Calculations on Ir3 Mg1 (space group Cmmm) with HSE06 yield a frequency of the lowest Γ-point optical mode (negative values denote imaginary frequencies) of 48.14 cm^-1. Calculations on Ta3NbTe8 (space group R-3m) with BEEF-vdW yield a mean density of states in a window of roughly ±0.4 eV centred on EF of 0.612 states/eV per atom. Calculations on Fe2 Si2 Y1 (space group I4/mmm) with PBEsol yield a compression modulus of 154 GPa. Calculations on Ca1 I3 Tl1 (space group P2_1/m) with vdW-DF3-opt1 yield a heat of formation of -1.54 eV atom⁻¹. Calculations on Fe2 Hg1 Y3 (space group P4/mmm) with PET-OMat-S (machine-learned potential) (remark: not the ground state) yield an average volume per atom of 21.4 Å^3/atom. With BEEF-vdW, we obtain for As1 Ca2 Cl1 I2 Mg1 (space group Pm) an electron effective mass of 0.37 m_0. Calculations on MgCdH2O2F2 (space group Pm) with SevenNet-0 (machine-learned potential) yield a compression modulus of 74 GPa. Calculations on Ga2 La1 Sc1 (space group Cmmm) with r2SCAN yield a calculated band-gap energy of 0.00 eV.